Simulation summary

| Crystal | Symmetry | System | Functional | Remark | Result |
|---|---|---|---|---|---|
| La$_2$GaSe | R$\bar{3}$m | - | DFT-PBEsol | - | calculated E$_g$ 0.00 eV |
| Cd$_7$S$_2$Se$_2$Te$_3$ | R3m | in the Hg$_7$S$_2$Se$_2$Te$_3$ lattice | Stillinger-Weber (force field) | - | lowest ω$_{opt}$(Γ) (< 0 if imaginary) 26.21 cm-1 |
| W2Ru3Ir3 | P-6m2 | - | DFT (LDA) | - | ΔH$_f$ -0.29 eV per atom |
| TiNi2Al3 | P-3m1 | - | HSE03 | - | mean density of states in a window of roughly ±0.2 eV centred on E$_F$ 0.421 states/eV per atom |
| InGa$_5$N$_6$ | P3m1 | - | DFT (LDA) | doubtful: it includes the strain energy of another functional's geometry | ΔH$_f$ -0.66 eV per atom |
| Mg4Zn4S7Se | P3m1 | - | PET-OMat-S+D3(BJ) (machine-learned potential) | - | elastic stiffness c44 15.80 GPa; polycrystalline Poisson's ratio ν (Hill average) 0.351; longitudinal wave velocity of the polycrystalline aggregate 5.362 km/s; aggregate shear-wave velocity V$_S$ 2.571 km/s; θ$_D$ from elastic constants 310.9 K |
| titanium monocarbide | P$\bar{6}$m2 | - | PET-OMat-S (machine-learned potential) | without LO-TO splitting | ω$_{max}$(Γ) 414 cm-1 |
| MgHgTe$_2$ | C2/m | - | SG4 | - | calculated E$_g$ 0.00 eV |
| NbCoSi | F$\bar{4}$3m | - | DFT (r2SCAN) | - | incompressibility 208 GPa |
| Ag$_4$Ta$_2$AsPO$_{12}$ | P1 | - | DFT (r2SCAN) | - | calculated E$_g$ 2.29 eV |
| Ba3PtAu2As3 | R32 | - | DFT-PBEsol | - | incompressibility 64 GPa |
| RbAgSeTe$_2$ | C2/c | - | MACE-MPA-0 (machine-learned potential) | - | lowest ω$_{opt}$(Γ) (< 0 if imaginary) 18.41 cm-1 |